Simulation summary

DFT-PBEsol run on MgNiO₂ (P4/mmm, No. 123) (remark: doubtful) finished: formation energy = -1.72 eV/atom
DFT-r2SCAN run on Bi₃Ga₃InP (Pmm2, No. 25) finished: mass density = 6.747 g/cm3, mean nearest-neighbor separation = 2.658 Å, unit-cell edge length a = 4.378 Å, unit-cell edge length b = 4.382 Å, length of lattice vector c = 12.60 Å, average Bi-site bond length (4 nearest neighbors) = 2.768 Å
DFT (LDA) run on PtNb2S4Se2 (C2/m) (remark: doubtful: it includes the strain energy of another functional's geometry) finished: formation energy = -0.89 eV/atom
DFT (LDA) run on hexagonal CW (P6̄m2, No. 187) finished: density of states within about 0.2 eV of the Fermi energy = 0.152 states/eV per atom, mean magnitude of the group velocity on the Fermi surface = 5.346 10⁵ m/s
DFT-r2SCAN run on BaScGeF (P4/nmm) finished: theoretical bandgap = 0.93 eV
r2SCAN+SOC run on Cs4TlCl5 (I4), +2.4% uniaxial strain along [100] finished: theoretical bandgap = 4.26 eV
HSE12 run on AgCuSe₄SiZn (I4̄, No. 82) finished: theoretical bandgap = 2.31 eV
MS-PBEl run on CGe₃HfSi₃ (R3m, No. 160) finished: theoretical lowest direct bandgap = 1.322 eV